MEAM (force field) gives Co4Ni [No. 87] a shear modulus (VRH average) of 85.19 GPa, a Young's modulus E in the Hill approximation of 223.8 GPa, a single-crystal elastic constant C11 of 302.6 GPa, a single-crystal elastic constant C12 of 148.5 GPa, a single-crystal elastic constant C13 of 152.3 GPa and a single-crystal elastic constant C33 of 287.6 GPa.
DFT-r2SCAN predicts that MgHg2STeSe [No. 1] has a shear modulus (VRH average) of 14.91 GPa, a Young's modulus E in the Hill approximation of 40.49 GPa, a mixing enthalpy with respect to Cm MgHg2STe2 and Cm MgHg2SSe2 of -8.935 meV per atom, a Poisson's ratio (Voigt–Reuss–Hill average) of 0.357, a longitudinal wave speed cL in a polycrystal of 3.262 km/s and a polycrystalline transverse sound velocity of 1.536 km/s.
DFT-PBEsol gives rock-salt yttrium antimonide a shear modulus (VRH average) of 38.57 GPa, a Young's modulus E in the Hill approximation of 96.77 GPa, a single-crystal elastic constant C11 of 163.4 GPa, a single-crystal elastic constant C12 of 16.81 GPa, a single-crystal elastic constant C44 of 24.34 GPa and a Poisson's ratio (Voigt–Reuss–Hill average) of 0.254.
PET-OMat-S (machine-learned potential) predicts that Co2Ni2Ge3Si5 [Cm] has a shear modulus (VRH average) of 41.30 GPa, a Young's modulus E in the Hill approximation of 113.1 GPa and a Poisson's ratio (Voigt–Reuss–Hill average) of 0.369.
DFT-r2SCAN gives CsRbTlSb [No. 44] a shear modulus (VRH average) of 6.44 GPa, a Young's modulus E in the Hill approximation of 16.67 GPa, a Poisson's ratio (Voigt–Reuss–Hill average) of 0.294, a longitudinal wave speed cL in a polycrystal of 2.071 km/s and a polycrystalline transverse sound velocity of 1.119 km/s.
PET-OMat-S (machine-learned potential) predicts that Ga4Si2SeS [No. 82] has a shear modulus (VRH average) of 36.40 GPa, a Young's modulus E in the Hill approximation of 90.06 GPa, a maximum zone-centre vibrational frequency of the computational cell of 396.8 1/cm, a mixing enthalpy with respect to I-42d Ga2SiS and I-42d Ga2SiSe of 2.922 meV per atom, a Poisson's ratio (Voigt–Reuss–Hill average) of 0.237 and a longitudinal wave speed cL in a polycrystal of 5.138 km/s.
PET-MAD-S 1.6+D3(BJ) (machine-learned potential) predicts that Sc2CF2 MXene has a shear modulus (VRH average) of 58.28 GPa, a Young's modulus E in the Hill approximation of 138.2 GPa, a Poisson's ratio (Voigt–Reuss–Hill average) of 0.186, a longitudinal wave speed cL in a polycrystal of 6.338 km/s, a polycrystalline transverse sound velocity of 3.937 km/s and a Debye temperature from elastic wave velocities of 558.9 K.
MACE-MPA-0 (machine-learned potential) gives CaYPTe [No. 160] a shear modulus (VRH average) of 36.51 GPa, a Young's modulus E in the Hill approximation of 88.86 GPa, a single-crystal elastic constant C11 of 104.6 GPa, a single-crystal elastic constant C12 of 28.70 GPa, a single-crystal elastic constant C13 of 30.42 GPa and a single-crystal elastic constant C33 of 84.54 GPa.
DFT-r2SCAN predicts that rock-salt aluminum nitride has a shear modulus (VRH average) of 244.0 GPa, a Young's modulus E in the Hill approximation of 566.7 GPa, a single-crystal elastic constant C11 of 477.0 GPa, a single-crystal elastic constant C12 of 179.7 GPa, a single-crystal elastic constant C44 of 340.1 GPa and a Poisson's ratio (Voigt–Reuss–Hill average) of 0.161. In the lab, AlN (P63mc) shows a shear modulus of 126 GPa (ceramic, hot-pressed), a Young's modulus of 340 GPa (98% AlN ceramic) and a Poisson's ratio of 0.25 (ceramic, hot-pressed).
DFT-PBEsol gives MoBiF6 [No. 148] a shear modulus (VRH average) of 12.12 GPa, a Young's modulus E in the Hill approximation of 25.02 GPa, a single-crystal elastic constant C11 of 21.66 GPa, a single-crystal elastic constant C12 of -7.87 GPa, a single-crystal elastic constant C13 of 11.44 GPa and a single-crystal elastic constant C33 of 34.85 GPa.
vdW-DF gives inverse perovskite Ba3PbO [Pm-3m] a shear modulus (VRH average) of 24.60 GPa, a Young's modulus E in the Hill approximation of 60.06 GPa, a single-crystal elastic constant C11 of 64.49 GPa, a single-crystal elastic constant C12 of 21.47 GPa, a single-crystal elastic constant C44 of 26.91 GPa and a Poisson's ratio (Voigt–Reuss–Hill average) of 0.221.
PET-OMat-S (machine-learned potential) predicts that ScPd2Ga [P63/mmc] has a shear modulus (VRH average) of 34.66 GPa, a Young's modulus E in the Hill approximation of 94.52 GPa, a single-crystal elastic constant C11 of 176.2 GPa, a single-crystal elastic constant C12 of 91.33 GPa, a single-crystal elastic constant C13 of 84.56 GPa and a single-crystal elastic constant C33 of 166.9 GPa.
MACE-MPA-0 (machine-learned potential) gives CoNi3 [R-3m] a shear modulus (VRH average) of 101.5 GPa, a Young's modulus E in the Hill approximation of 263.0 GPa, a single-crystal elastic constant C11 of 374.1 GPa, a single-crystal elastic constant C12 of 147.3 GPa, a single-crystal elastic constant C13 of 121.2 GPa and a single-crystal elastic constant C33 of 397.6 GPa.
PET-OMat-S (machine-learned potential) predicts that GdPd2GaSi2 [No. 65] has a shear modulus (VRH average) of 51.32 GPa, a Young's modulus E in the Hill approximation of 133.6 GPa, a maximum zone-centre vibrational frequency of the computational cell of 347.2 1/cm, a mixing enthalpy with respect to P6/mmm GdPd2Ga3 and P6/mmm GdPd2Si3 of -14.54 meV per atom, a Poisson's ratio (Voigt–Reuss–Hill average) of 0.301 and a longitudinal wave speed cL in a polycrystal of 4.745 km/s.
PET-OMAD-S (machine-learned potential) predicts that SrMg4 [No. 87] has a shear modulus (VRH average) of 13.14 GPa, a Young's modulus E in the Hill approximation of 33.54 GPa, a single-crystal elastic constant C11 of 43.57 GPa, a single-crystal elastic constant C12 of 19.30 GPa, a single-crystal elastic constant C13 of 15.17 GPa and a single-crystal elastic constant C33 of 39.46 GPa.
SevenNet-0 (machine-learned potential) predicts that HfTi3Ta4Cr4 [P2/m] has a shear modulus (VRH average) of 40.08 GPa, a Young's modulus E in the Hill approximation of 112.2 GPa, a maximum zone-centre vibrational frequency of the computational cell of 270.8 1/cm, a mixing enthalpy with respect to Imma TiTaCr and Imma HfTaCr of -2.168 meV per atom, a Poisson's ratio (Voigt–Reuss–Hill average) of 0.399 and a longitudinal wave speed cL in a polycrystal of 4.681 km/s.
PET-OMat-S (machine-learned potential) predicts that Pd3RhNi4As2P2 [I4mm] has a shear modulus (VRH average) of 26.82 GPa, a Young's modulus E in the Hill approximation of 76.31 GPa, a maximum zone-centre vibrational frequency of the computational cell of 389.9 1/cm, a mixing enthalpy with respect to P4mm Rh2Ni2AsP and P4mm Pd2Ni2AsP of 3.397 meV per atom, a Poisson's ratio (Voigt–Reuss–Hill average) of 0.422 and a longitudinal wave speed cL in a polycrystal of 4.723 km/s.
PET-MAD-S 1.6 (machine-learned potential) predicts that La2GaSi5 [No. 38] has a shear modulus (VRH average) of 42.65 GPa, a Young's modulus E in the Hill approximation of 105.9 GPa, a maximum zone-centre vibrational frequency of the computational cell of 347.9 1/cm, a Poisson's ratio (Voigt–Reuss–Hill average) of 0.241, a longitudinal wave speed cL in a polycrystal of 4.941 km/s and a polycrystalline transverse sound velocity of 2.885 km/s.
PET-OMat-S (machine-learned potential) gives Nb8Cu3NiAl12 [No. 166] a shear modulus (VRH average) of 102.8 GPa, a Young's modulus E in the Hill approximation of 248.8 GPa, a single-crystal elastic constant C11 of 276.3 GPa, a single-crystal elastic constant C12 of 61.65 GPa, a single-crystal elastic constant C13 of 79.23 GPa and a single-crystal elastic constant C33 of 294.6 GPa.
MACE-MPA-0 (machine-learned potential) gives HfZr2MoC4 [No. 160] a shear modulus (VRH average) of 175.2 GPa, a Young's modulus E in the Hill approximation of 437.7 GPa, a single-crystal elastic constant C11 of 507.4 GPa, a single-crystal elastic constant C12 of 170.8 GPa, a single-crystal elastic constant C13 of 187.2 GPa and a single-crystal elastic constant C33 of 517.2 GPa.
DFT-PBEsol predicts that Pb4Hf3TiO12 [Pm] has a shear modulus (VRH average) of 58.12 GPa, a Young's modulus E in the Hill approximation of 152.5 GPa and a Poisson's ratio (Voigt–Reuss–Hill average) of 0.312.
PET-MAD-S 1.6 (machine-learned potential) predicts that Ag2V2TiS6 [No. 12] has a shear modulus (VRH average) of 15.87 GPa, a Young's modulus E in the Hill approximation of 43.89 GPa, a Poisson's ratio (Voigt–Reuss–Hill average) of 0.383, a longitudinal wave speed cL in a polycrystal of 4.421 km/s, a polycrystalline transverse sound velocity of 1.927 km/s and a Debye temperature from elastic wave velocities of 239.9 K.
PET-OMat-S (machine-learned potential) gives Y3RhPd2In2Sn [No. 38] a shear modulus (VRH average) of 35.69 GPa, a Young's modulus E in the Hill approximation of 94.60 GPa, a Poisson's ratio (Voigt–Reuss–Hill average) of 0.325, a longitudinal wave speed cL in a polycrystal of 4.184 km/s, a polycrystalline transverse sound velocity of 2.130 km/s and a Debye temperature from elastic wave velocities of 254.3 K.
DFT-r2SCAN predicts that Pt2Ni3Cu [No. 123] (remark: doubtful) has a shear modulus (VRH average) of 89.67 GPa, a Young's modulus E in the Hill approximation of 236.1 GPa, a single-crystal elastic constant C11 of 341.2 GPa, a single-crystal elastic constant C12 of 148.1 GPa, a single-crystal elastic constant C13 of 181.2 GPa and a single-crystal elastic constant C33 of 243.7 GPa.
EAM (force field) gives Pt2Au2Cu3 [No. 2] a shear modulus (VRH average) of 35.88 GPa, a Young's modulus E in the Hill approximation of 100.1 GPa, a Poisson's ratio (Voigt–Reuss–Hill average) of 0.395, a longitudinal wave speed cL in a polycrystal of 3.534 km/s, a polycrystalline transverse sound velocity of 1.471 km/s and a Debye temperature from elastic wave velocities of 205.8 K.
PET-OMAD-S (machine-learned potential) gives Y3CBi [P4/mbm] (remark: doubtful) a shear modulus (VRH average) of 55.73 GPa, a Young's modulus E in the Hill approximation of 134.7 GPa, a single-crystal elastic constant C11 of 170.3 GPa, a single-crystal elastic constant C12 of 30.25 GPa, a single-crystal elastic constant C13 of 30.02 GPa and a single-crystal elastic constant C33 of 170.3 GPa.
SevenNet-l3i5 (machine-learned potential) gives LaIrRhSb2 [P4/nmm] a shear modulus (VRH average) of 11.76 GPa, a Young's modulus E in the Hill approximation of 34.06 GPa, a single-crystal elastic constant C11 of 137.3 GPa, a single-crystal elastic constant C12 of 86.18 GPa, a single-crystal elastic constant C13 of 100.0 GPa and a single-crystal elastic constant C33 of 144.1 GPa.
MACE-MPA-0 (machine-learned potential) predicts that Ca2ZrPt3Ge4 [P-4m2] has a shear modulus (VRH average) of 25.01 GPa, a Young's modulus E in the Hill approximation of 68.77 GPa, a single-crystal elastic constant C11 of 108.2 GPa, a single-crystal elastic constant C12 of 71.40 GPa, a single-crystal elastic constant C13 of 85.55 GPa and a single-crystal elastic constant C33 of 142.7 GPa.
DFT (LDA) gives ZnGeSbAs [I212121] a shear modulus (VRH average) of 34.06 GPa, a Young's modulus E in the Hill approximation of 87.27 GPa, a maximum zone-centre vibrational frequency of the computational cell of 255.3 1/cm, a Poisson's ratio (Voigt–Reuss–Hill average) of 0.281, a longitudinal wave speed cL in a polycrystal of 4.469 km/s and a polycrystalline transverse sound velocity of 2.465 km/s.
PET-MAD-S 1.6 (machine-learned potential) predicts that Zr6RuInSi [No. 174] has a shear modulus (VRH average) of 42.65 GPa, a Young's modulus E in the Hill approximation of 111.8 GPa, a maximum zone-centre vibrational frequency of the computational cell of 296.3 1/cm, a mixing enthalpy with respect to P-62m Zr6RuSi2 and P-62m Zr6RuIn2 of -16.00 meV per atom, a Poisson's ratio (Voigt–Reuss–Hill average) of 0.311 and a longitudinal wave speed cL in a polycrystal of 4.738 km/s.
PET-OMat-S (machine-learned potential) predicts that Hf2Zr2Zn2In5 [Pm] has a shear modulus (VRH average) of 47.23 GPa, a Young's modulus E in the Hill approximation of 120.1 GPa, a mixing enthalpy with respect to P2/m Zr4Zn2In5 and P2/m Hf4Zn2In5 of 0.598 meV per atom, a Poisson's ratio (Voigt–Reuss–Hill average) of 0.272, a longitudinal wave speed cL in a polycrystal of 4.107 km/s and a polycrystalline transverse sound velocity of 2.300 km/s.
MACE-MPA-0 (machine-learned potential) gives Cr4Fe [No. 12] a shear modulus (VRH average) of 114.5 GPa, a Young's modulus E in the Hill approximation of 289.2 GPa, a Poisson's ratio (Voigt–Reuss–Hill average) of 0.263, a longitudinal wave speed cL in a polycrystal of 6.911 km/s, a polycrystalline transverse sound velocity of 3.921 km/s and a Debye temperature from elastic wave velocities of 570.7 K.